Relaxed structures from a DFT study of B on Si's site next to a vacancy of Si in SiC (F-43m)

They can include metastable forms and reference structures, such as a clean host or a free molecule. Learned potentials proposed many of the starting structures, and made any amorphous part.

A periodic cell (BC128Si126, charge -2, net moment 1 μB), relaxed in r2SCAN:
255
Lattice="-8.7134 8.7134 8.7134 8.7134 -8.7134 8.7134 8.7134 8.7134 -8.7134" pbc="T T T"
C 7.624 5.448 -5.449
C 5.446 7.625 -5.447
C 9.8 7.624 -5.449
Si 6.536 6.535 -4.361
Si 10.89 6.534 -4.364
Si 4.357 8.722 -4.356
Si 8.713 8.712 -4.361
Si 6.526 10.891 -4.356
Si 4.327 13.062 -4.322
C 7.625 3.269 -3.269
C 11.981 3.267 -3.269
C 5.446 5.446 -3.268
C 9.804 5.444 -3.269
C 3.268 7.625 -3.268
C 7.63 7.619 -3.267
C 5.458 9.79 -3.261
C 3.339 11.909 -3.32
Si 8.715 2.182 -2.178
Si 2.177 4.355 -2.179
Si 6.533 4.355 -2.178
Si 10.892 4.356 -2.178
Si 4.356 6.538 -2.179
Si 8.716 6.532 -2.179
Si 2.179 8.722 -2.178
Si 6.538 8.71 -2.18
Si 4.339 10.909 -2.184
C 7.628 1.094 -1.089
C 11.979 1.092 -1.086
C 16.333 1.092 -1.089
C 5.442 3.264 -1.09
C 9.803 3.27 -1.087
C 3.267 5.446 -1.09
C 7.624 5.444 -1.088
C 11.979 5.445 -1.087
C 1.089 7.624 -1.089
C 5.448 7.621 -1.088
C 3.273 9.796 -1.086
Si 2.13 15.238 -0.061
Si 8.713 0.006 0.005
Si 2.174 2.168 -0.004
Si 6.535 2.178 0.003
Si 10.892 2.182 0.008
Si 15.25 2.174 -0.001
Si 4.354 4.356 0
Si 8.714 4.358 0.007
Si 13.066 4.356 0.008
Si 2.179 6.537 0.001
Si 6.535 6.535 0.003
Si 10.89 6.534 0.007
Si 4.357 8.715 -0.002
Si 2.184 10.901 -0.016
Si 6.533 10.891 -0.002
Si 4.347 13.064 -0.016
C 7.624 -1.088 1.089
C 16.335 -1.087 1.086
C 1.082 1.079 1.076
C 5.442 1.088 1.087
C 9.8 1.096 1.097
C 14.157 1.091 1.091
C 3.264 3.265 1.087
C 7.623 3.268 1.093
C 11.976 3.272 1.099
C 1.089 5.446 1.089
C 5.442 5.444 1.087
C 9.801 5.447 1.095
C -1.091 7.624 1.089
C 3.271 7.622 1.093
C 7.624 7.624 1.09
C 1.094 9.794 1.095
C 5.448 9.8 1.091
C 3.271 11.977 1.088
C 1.085 14.163 1.082
Si 8.713 -2.178 2.179
Si 2.174 -0.003 2.166
Si 6.533 0.002 2.178
Si 10.894 0.003 2.181
Si 15.251 -0.003 2.172
Si -0.002 2.169 2.169
Si 4.355 2.177 2.178
Si 8.717 2.194 2.199
Si 13.068 2.18 2.19
Si -2.181 4.354 2.181
Si 2.178 4.355 2.178
Si 6.534 4.361 2.183
Si 10.886 4.362 2.204
Si -0.001 6.535 2.179
Si 4.363 6.536 2.185
Si 8.712 6.536 2.191
Si 2.179 8.712 2.179
Si 6.536 8.712 2.185
Si 0.001 10.903 2.159
Si 4.355 10.893 2.174
Si 2.174 13.074 2.158
Si 0 15.248 2.164
C 7.626 -3.269 3.27
C 5.44 -1.09 3.261
C 9.801 -1.091 3.266
C -1.09 1.089 3.266
C 3.263 1.088 3.265
C 7.622 1.09 3.269
C 11.973 1.085 3.265
C -3.264 3.275 3.265
C 1.087 3.264 3.264
C 5.443 3.266 3.267
C 9.796 3.287 3.296
C -1.088 5.447 3.266
C 3.267 5.445 3.269
C 7.611 5.447 3.262
C 11.961 5.452 3.296
C -3.269 7.626 3.269
C 1.09 7.622 3.27
C 5.453 7.623 3.277
C -1.089 9.808 3.261
C 3.269 9.802 3.268
C 7.625 9.795 3.277
C 1.09 11.984 3.261
C 3.265 14.158 3.261
Si 0 13.071 4.349
Si 8.713 -4.358 4.358
Si 6.531 -2.178 4.353
Si 10.894 -2.176 4.355
Si 4.354 0.001 4.353
Si 8.716 0.003 4.359
Si 2.178 2.178 4.355
Si 6.538 2.185 4.362
Si 10.899 2.207 4.392
Si -0.003 4.354 4.355
Si 4.363 4.361 4.361
Si 8.711 4.393 4.409
Si -2.182 6.532 4.359
Si 2.179 6.535 4.358
Si 6.565 6.544 4.388
Si 10.855 6.536 4.408
Si -0.001 8.717 4.353
Si 4.362 8.714 4.359
Si 8.704 8.683 4.388
Si -2.18 10.894 4.353
Si 2.178 10.894 4.35
Si 6.534 10.886 4.359
Si 4.354 13.07 4.351
C 7.623 -5.445 5.447
C 11.98 -5.446 5.445
C 5.443 -3.268 5.444
C 9.803 -3.267 5.446
C 3.266 -1.09 5.444
C 7.62 -1.092 5.443
C 1.089 1.089 5.445
C 5.443 1.088 5.444
C 9.8 1.083 5.444
C -1.09 3.267 5.446
C 3.267 3.268 5.445
C 7.619 3.266 5.448
C -3.262 5.449 5.444
C 1.088 5.445 5.446
C 5.446 5.448 5.445
C 9.563 5.685 5.425
C -5.445 7.629 5.448
C -1.087 7.628 5.443
C 3.267 7.625 5.447
C -3.267 9.805 5.444
C 1.089 9.806 5.444
C 5.449 9.799 5.45
C 7.661 7.587 5.502
Si 6.532 -4.358 6.536
Si 4.353 -2.18 6.535
Si 8.712 -2.176 6.535
Si 2.179 0.001 6.535
Si 6.531 -0.002 6.535
Si -0.003 2.178 6.534
Si 4.366 2.187 6.536
Si 8.722 2.187 6.527
Si -2.187 4.356 6.535
Si 2.179 4.357 6.535
Si 6.574 4.395 6.54
Si -4.366 6.526 6.527
Si -0.003 6.536 6.535
Si 4.364 6.537 6.535
B 8.694 6.554 6.529
Si -2.177 8.717 6.535
Si 2.179 8.716 6.536
Si 6.557 8.691 6.531
Si -4.366 10.882 6.536
Si 4.36 10.888 6.535
C 5.442 -5.444 7.627
C 9.801 -5.446 7.622
C 7.621 -3.267 7.626
C 1.091 -1.09 7.626
C 5.44 -1.093 7.624
C -1.086 1.086 7.625
C 3.271 1.092 7.624
C 7.614 1.08 7.619
C -3.261 3.261 7.627
C 1.089 3.268 7.623
C 5.457 3.281 7.619
C -1.089 5.446 7.624
C 3.267 5.447 7.622
C 7.684 5.524 7.553
C -3.258 7.634 7.619
C 1.088 7.627 7.626
C 5.443 7.628 7.625
C 9.724 7.564 7.553
C -5.46 9.791 7.619
C 9.71 3.17 7.713
C -5.348 5.538 7.713
Si 8.713 -4.359 8.712
Si 6.529 -2.179 8.719
Si 0 0 8.716
Si 4.356 0 8.717
Si 8.713 0.006 8.712
Si 2.179 2.181 8.713
Si 6.543 2.188 8.707
Si -0.003 4.355 8.714
Si 4.366 4.361 8.709
Si 8.723 4.405 8.653
Si -2.185 6.535 8.712
Si 2.18 6.535 8.712
Si 6.57 6.532 8.675
Si -4.367 8.706 8.707
Si 4.361 8.712 8.712
Si 8.716 8.678 8.675
C 7.625 -5.445 9.8
C 5.438 -3.266 9.811
C 3.267 -1.089 9.806
C 1.09 1.092 9.801
C 5.447 1.092 9.8
C -1.087 3.263 9.806
C 3.27 3.27 9.8
C 7.623 3.285 9.789
C -3.259 5.441 9.808
C 1.089 5.446 9.802
C 5.456 5.452 9.789
C -5.464 7.625 9.789
C 3.266 7.623 9.8
Si 4.341 -2.183 10.913
Si 2.174 0 10.896
Si 6.533 0.002 10.891
Si -0.002 2.171 10.899
Si 4.357 2.179 10.891
Si -2.178 4.356 10.893
Si 2.179 4.356 10.891
Si 6.538 4.361 10.88
Si -4.368 6.534 10.873
Si 4.365 6.536 10.882
C 1.088 -1.076 11.975
C 3.268 1.092 11.98
C -3.267 3.266 11.982
C 1.09 3.267 11.982
C 5.446 3.271 11.978
C 3.27 5.447 11.977
Si 4.35 -0.004 13.075
Si 2.174 2.171 13.074
Si 4.357 4.356 13.068
C 1.087 1.089 14.159
Si -0.002 2.17 15.248
Si 2.14 -0.039 15.254

A periodic cell (BC128Si126, charge -2, net moment 1 μB), relaxed in HSE06:
255
Lattice="-8.6976 8.6976 8.6976 8.6976 -8.6976 8.6976 8.6976 8.6976 -8.6976" pbc="T T T"
C 7.61 5.438 -5.438
C 5.436 7.611 -5.437
C 9.782 7.61 -5.439
Si 6.524 6.524 -4.352
Si 10.87 6.522 -4.356
Si 8.696 8.696 -4.352
Si 4.349 8.707 -4.347
Si 6.513 10.872 -4.347
Si 4.317 13.036 -4.31
C 3.261 3.261 -3.262
C 7.611 3.263 -3.263
C 11.96 3.261 -3.262
C 5.436 5.436 -3.262
C 9.787 5.433 -3.263
C 3.262 7.61 -3.261
C 7.616 7.604 -3.261
C 5.448 9.773 -3.254
C 3.324 11.896 -3.301
Si 8.699 2.177 -2.174
Si 2.173 4.347 -2.174
Si 6.522 4.347 -2.174
Si 10.873 4.347 -2.174
Si 4.349 6.525 -2.175
Si 8.7 6.52 -2.174
Si 2.175 8.705 -2.174
Si 6.526 8.694 -2.176
Si 4.33 10.89 -2.181
C 7.614 1.092 -1.087
C 11.957 1.09 -1.083
C 16.303 1.09 -1.086
C 5.432 3.257 -1.088
C 9.785 3.263 -1.085
C 14.13 3.263 -1.083
C 3.261 5.435 -1.088
C 7.611 5.433 -1.085
C 11.957 5.435 -1.085
C 1.087 7.609 -1.087
C 5.439 7.606 -1.085
C 3.268 9.776 -1.084
Si 2.124 15.213 -0.06
Si 8.698 0.006 0.006
Si 13.05 -0.001 0
Si 2.169 2.164 -0.004
Si 6.523 2.174 0.003
Si 10.872 2.178 0.009
Si 15.221 2.17 0
Si -0.001 4.347 -0.001
Si 4.346 4.347 0
Si 8.698 4.35 0.008
Si 13.042 4.348 0.009
Si 2.176 6.525 0.001
Si 6.523 6.522 0.003
Si 10.871 6.522 0.008
Si 4.35 8.698 -0.001
Si 2.182 10.878 -0.014
Si 6.522 10.871 -0.001
Si 4.342 13.038 -0.014
C 7.61 -1.087 1.088
C 16.305 -1.085 1.085
C 1.08 1.076 1.073
C 5.432 1.085 1.084
C 9.782 1.094 1.096
C 14.13 1.09 1.09
C 3.258 3.258 1.085
C 7.609 3.261 1.091
C 11.953 3.267 1.098
C 1.087 5.436 1.087
C 5.432 5.434 1.085
C 9.784 5.437 1.093
C -1.089 7.61 1.088
C 3.266 7.607 1.092
C 7.61 7.61 1.089
C 1.092 9.776 1.093
C 5.439 9.781 1.09
C 3.266 11.955 1.087
C 1.083 14.137 1.081
Si 8.697 -2.174 2.175
Si 2.169 -0.004 2.162
Si 6.521 0.001 2.174
Si 10.875 0.003 2.178
Si 15.222 -0.002 2.169
Si -0.002 2.165 2.165
Si 4.347 2.173 2.174
Si 8.702 2.19 2.196
Si 13.043 2.177 2.188
Si -2.178 4.346 2.178
Si 2.174 4.347 2.174
Si 6.522 4.353 2.179
Si 10.866 4.354 2.201
Si -0.001 6.523 2.175
Si 4.356 6.524 2.182
Si 8.696 6.524 2.188
Si 2.175 8.696 2.176
Si 6.525 8.695 2.183
Si 0.001 10.883 2.155
Si 4.348 10.872 2.171
Si 2.17 13.05 2.155
Si -0.001 15.221 2.161
C 7.612 -3.263 3.264
C 5.429 -1.089 3.255
C 9.783 -1.089 3.261
C -1.089 1.087 3.261
C 3.257 1.086 3.259
C 7.608 1.087 3.264
C 11.95 1.084 3.261
C -3.259 3.27 3.261
C 1.085 3.258 3.258
C 5.433 3.26 3.261
C 9.778 3.282 3.292
C -1.086 5.437 3.261
C 3.262 5.434 3.263
C 7.596 5.436 3.256
C 11.938 5.442 3.292
C -3.262 7.613 3.264
C 1.088 7.608 3.264
C 5.444 7.609 3.273
C -1.086 9.791 3.255
C 3.264 9.783 3.263
C 7.612 9.776 3.273
C 1.088 11.962 3.255
C 5.437 11.957 3.263
C 3.259 14.132 3.255
Si 6.519 -2.175 4.345
Si 10.874 -2.172 4.348
Si 4.346 0 4.345
Si 2.174 2.174 4.347
Si -0.003 4.346 4.348
Si 0 8.701 4.345
Si -2.175 10.874 4.345
Si 2.174 10.874 4.343
Si -4.349 13.046 4.347
Si 0 13.047 4.342
Si 4.346 13.046 4.343
Si 8.698 -4.351 4.351
Si 8.7 0.003 4.351
Si 6.526 2.18 4.354
Si 10.881 2.205 4.387
Si 4.355 4.352 4.353
Si 8.695 4.386 4.4
Si -2.178 6.52 4.351
Si 2.175 6.523 4.351
Si 6.554 6.532 4.382
Si 10.835 6.526 4.4
Si -4.355 8.694 4.354
Si 4.355 8.697 4.352
Si 8.689 8.666 4.382
Si 6.523 10.866 4.352
C 7.609 -5.436 5.438
C 5.433 -3.263 5.434
C 9.785 -3.261 5.436
C 3.26 -1.089 5.434
C 7.606 -1.09 5.433
C 1.087 1.086 5.436
C 5.433 1.086 5.434
C 9.782 1.08 5.434
C -1.088 3.261 5.436
C 3.261 3.262 5.435
C 7.604 3.259 5.438
C -3.255 5.438 5.434
C 1.086 5.435 5.436
C 5.436 5.437 5.436
C 9.541 5.679 5.416
C -5.435 7.616 5.438
C -1.085 7.614 5.433
C 3.261 7.611 5.438
C -3.261 9.787 5.434
C 1.088 9.788 5.434
C 5.439 9.781 5.441
C 7.651 7.57 5.498
Si 6.52 -4.35 6.524
Si 4.345 -2.177 6.524
Si 8.696 -2.173 6.524
Si 2.176 0.001 6.524
Si 6.519 -0.003 6.523
Si -0.003 2.174 6.523
Si 4.359 2.183 6.524
Si 8.705 2.18 6.514
Si -2.183 4.348 6.524
Si 2.175 4.349 6.523
Si 6.562 4.387 6.529
Si -4.355 6.515 6.514
Si -0.002 6.524 6.524
Si 4.356 6.525 6.524
B 8.673 6.547 6.519
Si -2.172 8.701 6.523
Si 2.175 8.7 6.524
Si 6.545 8.675 6.52
Si -4.359 10.861 6.524
Si 4.352 10.868 6.524
C 7.672 5.518 7.536
C 9.702 7.548 7.536
C 9.784 -5.436 7.609
C 7.607 -3.261 7.612
C 1.089 -1.088 7.612
C 5.43 -1.091 7.611
C -1.084 1.083 7.612
C 3.265 1.09 7.61
C 7.601 1.077 7.605
C -3.254 3.254 7.614
C 1.087 3.262 7.61
C 5.448 3.276 7.605
C -1.087 5.436 7.611
C 3.261 5.437 7.609
C -3.252 7.62 7.605
C 1.086 7.614 7.612
C 5.432 7.615 7.612
C -5.451 9.772 7.605
C 9.693 3.164 7.699
C -5.339 5.527 7.699
Si 8.705 4.399 8.638
Si 6.517 -2.175 8.703
Si 0 -0.001 8.701
Si 4.349 0 8.701
Si 8.697 0.005 8.696
Si 2.175 2.176 8.697
Si 6.531 2.184 8.691
Si -0.002 4.347 8.699
Si 4.359 4.353 8.693
Si -2.18 6.523 8.696
Si 2.176 6.523 8.697
Si 6.557 6.521 8.66
Si -4.359 8.689 8.691
Si 8.699 8.663 8.66
C 7.61 -5.435 9.783
C 5.428 -3.26 9.794
C 3.261 -1.087 9.789
C 1.089 1.09 9.783
C 5.438 1.091 9.782
C -1.085 3.257 9.789
C 3.264 3.265 9.782
C 7.611 3.281 9.769
C -3.253 5.43 9.791
C 1.087 5.435 9.784
C 5.447 5.443 9.771
C -5.456 7.61 9.769
C 3.26 7.61 9.783
Si 4.333 -2.179 10.894
Si 2.17 0.001 10.876
Si 6.521 0.001 10.871
Si -0.001 2.167 10.88
Si 4.35 2.175 10.871
Si -2.173 4.347 10.874
Si 2.176 4.348 10.872
Si 6.526 4.353 10.86
Si -4.361 6.521 10.852
Si 4.357 6.525 10.863
C 1.086 -1.074 11.953
C 3.263 1.09 11.959
C 1.088 3.261 11.961
C 5.437 3.266 11.956
C 3.265 5.437 11.956
Si 2.17 2.167 13.051
C 1.085 1.087 14.133
Si 2.135 -0.04 15.226
Si -0.002 2.166 15.221

A periodic cell (BC128Si126, charge -2, net moment 3 μB), relaxed in HSE06:
255
Lattice="-8.6976 8.6976 8.6976 8.6976 -8.6976 8.6976 8.6976 8.6976 -8.6976" pbc="T T T"
Si 8.694 8.697 -8.694
C 7.605 7.611 -7.605
Si 6.52 8.698 -6.52
C 5.434 7.61 -5.434
Si 13.044 4.348 -4.348
Si 6.522 6.517 -4.349
Si 10.871 6.522 -4.348
Si 4.347 8.698 -4.347
C 3.256 3.264 -3.257
C 5.434 5.431 -3.264
C 9.783 5.433 -3.266
C 3.26 7.61 -3.26
C 7.609 7.609 -3.263
C 5.435 9.787 -3.263
C 3.266 11.969 -3.266
Si 2.174 4.347 -2.174
Si 6.521 4.329 -2.186
Si 10.87 4.348 -2.175
Si 4.348 6.518 -2.176
Si 8.698 6.52 -2.176
Si 2.169 8.698 -2.17
Si 6.521 8.698 -2.177
Si 4.348 10.879 -2.178
Si 2.176 13.056 -2.177
C 3.255 1.092 -1.079
C 7.618 1.081 -1.078
C 16.304 1.089 -1.084
C 1.083 3.265 -1.083
C 5.43 3.269 -1.078
C 9.782 3.258 -1.091
C 14.131 3.26 -1.091
C 3.258 5.439 -1.085
C 7.608 5.43 -1.093
C 11.957 5.435 -1.09
C 1.081 7.616 -1.082
C 5.435 7.609 -1.089
C 9.783 7.608 -1.09
C 3.263 9.788 -1.09
C 7.606 9.785 -1.092
C 1.089 11.961 -1.09
C 1.077 16.314 -1.077
Si 8.7 0 0.001
Si 13.044 0 -0.001
Si 2.173 2.176 0
Si 6.522 2.173 -0.007
Si 10.871 2.177 -0.001
Si 8.699 4.348 -0.002
Si -0.003 4.358 0.003
Si 4.347 4.351 0.002
Si 2.167 6.527 0.001
Si 6.522 6.519 -0.003
Si -0.026 8.693 0.025
Si 4.347 8.698 -0.001
Si 2.169 10.87 0.002
Si -0.003 13.04 0.003
C 3.261 -1.087 1.087
C 7.614 -1.09 1.09
C 11.96 -1.088 1.088
C 1.084 1.089 1.091
C 5.435 1.088 1.088
C 9.789 1.087 1.091
C 14.131 1.089 1.088
C -1.089 3.263 1.088
C 3.256 3.267 1.091
C 7.61 3.262 1.087
C 11.959 3.264 1.086
C 1.077 5.448 1.09
C 5.434 5.439 1.09
C 9.784 5.437 1.085
C 3.261 7.612 1.087
C 7.607 7.608 1.084
C -1.132 7.672 1.131
C 1.089 9.786 1.084
C 5.436 9.786 1.085
C -1.086 11.957 1.085
C 3.262 11.957 1.088
C 1.086 14.133 1.087
Si 2.174 0 2.173
Si 6.524 0 2.173
Si 10.874 0 2.176
Si -0.001 2.178 2.176
Si 4.347 2.176 2.173
Si 8.702 2.179 2.174
Si 13.047 2.181 2.176
Si 6.523 4.349 2.174
Si -2.175 4.364 2.174
Si 2.166 4.357 2.174
Si 10.886 4.368 2.177
Si 4.347 6.525 2.175
Si 8.699 6.525 2.176
Si -0.034 6.556 2.167
B -2.157 8.693 2.157
Si 2.165 8.698 2.174
Si 6.525 8.698 2.174
Si -0.037 10.833 2.179
Si 4.346 10.871 2.175
Si -2.176 13.032 2.176
Si 2.164 13.037 2.174
Si -0.002 15.217 2.175
C -3.034 7.596 3.034
C -1.152 9.711 3.181
C 7.607 -3.259 3.263
C 1.086 -1.087 3.262
C 5.434 -1.087 3.261
C 9.787 -1.088 3.263
C -1.088 1.089 3.264
C 3.262 1.086 3.262
C 7.613 1.089 3.261
C 11.96 1.089 3.263
C -3.262 3.267 3.261
C 1.09 3.26 3.264
C 5.435 3.261 3.262
C 9.791 3.269 3.26
C -1.075 5.43 3.263
C 3.261 5.438 3.264
C 7.608 5.435 3.261
C 1.086 7.61 3.261
C 5.436 7.611 3.263
C 9.778 7.608 3.258
C 3.261 9.783 3.261
C 1.075 11.945 3.255
C -3.259 11.954 3.259
C -1.088 14.132 3.26
C 3.258 14.13 3.261
Si 10.873 -2.18 4.35
Si -2.176 2.181 4.348
Si 10.875 2.182 4.349
Si -4.344 4.373 4.343
Si 0 4.353 4.345
Si 2.166 6.528 4.345
Si -2.176 6.577 4.31
Si -0.042 8.703 4.31
Si 4.346 8.698 4.348
Si -2.188 10.809 4.302
Si 2.163 10.868 4.345
Si -4.346 13.028 4.345
Si -0.005 13.034 4.345
Si 8.696 -4.347 4.35
Si 6.522 -2.172 4.351
Si 0.001 0 4.351
Si 4.349 0 4.351
Si 8.699 0.001 4.35
Si 2.176 2.174 4.351
Si 6.522 2.173 4.351
Si 4.347 4.348 4.351
Si 8.699 4.351 4.351
Si 6.525 6.522 4.351
C 7.606 -5.431 5.441
C 5.434 -3.26 5.437
C 9.782 -3.259 5.439
C 3.262 -1.088 5.437
C 7.61 -1.085 5.436
C 1.091 1.086 5.44
C 5.436 1.086 5.436
C 9.787 1.091 5.435
C -1.086 3.264 5.436
C 3.264 3.259 5.439
C 7.609 3.259 5.435
C 1.09 5.435 5.438
C 5.437 5.432 5.44
C 9.781 5.434 5.429
C -3.255 5.462 5.417
C -1.083 7.612 5.438
C 3.261 7.61 5.436
C 7.61 7.611 5.437
C 1.073 9.779 5.422
C 5.435 9.784 5.436
C -1.089 11.944 5.417
C 3.258 11.957 5.433
C -5.516 7.547 5.515
C -3.182 9.867 5.527
Si 8.697 -6.522 6.525
Si 6.523 -4.34 6.531
Si 4.352 -2.17 6.531
Si 8.696 -2.171 6.531
Si 2.183 0.001 6.534
Si 6.524 0 6.532
Si 0 2.177 6.524
Si 4.352 2.17 6.534
Si 8.695 2.173 6.528
Si 2.175 4.348 6.525
Si 6.523 4.339 6.533
Si -2.177 4.368 6.509
Si -4.347 6.549 6.502
Si -0.004 6.529 6.517
Si 4.347 6.522 6.524
Si 8.704 6.524 6.523
Si -6.513 8.702 6.512
Si -2.186 8.691 6.511
Si 2.163 8.698 6.514
Si 6.524 8.697 6.524
Si -4.354 10.859 6.513
Si -0.01 10.865 6.513
Si 4.347 10.872 6.521
C 7.607 -3.25 7.62
C 5.437 -1.087 7.611
C 3.276 1.082 7.624
C 7.614 1.088 7.609
C 5.442 3.248 7.622
C -3.26 3.269 7.604
C 1.091 3.258 7.613
C -5.429 5.434 7.614
C -1.085 5.437 7.611
C 3.265 5.433 7.612
C 7.611 5.435 7.611
C -3.259 7.608 7.617
C 1.089 7.608 7.612
C 5.435 7.61 7.611
C 3.257 9.784 7.607
Si 6.522 -6.52 8.699
Si 4.352 -4.344 8.697
Si 2.181 -2.169 8.702
Si 6.53 -2.141 8.731
Si -0.002 0 8.695
Si 4.387 0.005 8.739
Si 6.519 2.136 8.735
Si -2.175 2.179 8.693
Si 2.184 2.167 8.707
Si 0.002 4.348 8.696
Si 4.352 4.336 8.702
Si -4.351 4.35 8.696
Si -6.524 6.524 8.691
Si -2.176 6.525 8.696
Si 2.176 6.52 8.697
Si 6.523 6.52 8.699
Si -4.35 8.698 8.69
C 5.434 -3.267 9.773
C 3.259 -1.086 9.78
C 5.516 1.013 9.849
C 1.078 1.081 9.777
C 3.281 3.246 9.786
C -1.088 3.262 9.785
C -3.261 5.435 9.787
C 1.093 5.43 9.787
C 5.437 5.434 9.786
Si 4.387 -2.12 10.874
Si 2.186 -0.006 10.883
Si 4.395 2.112 10.886
Si 0.006 2.173 10.873
Si -2.174 4.349 10.872
Si 2.186 4.329 10.874
Si -4.352 6.522 10.87
Si 0.003 6.519 10.873
Si 4.349 6.517 10.873
C 3.171 1.169 11.879
C 3.281 -3.235 11.952
C -1.088 1.087 11.96
C -3.262 3.261 11.96
C 1.078 3.268 11.965
C 3.263 5.431 11.961
Si 2.195 -2.149 13.044
Si 0.007 0.001 13.047
Si -2.173 2.176 13.048
Si 2.184 2.161 13.051
C 1.079 1.092 14.14
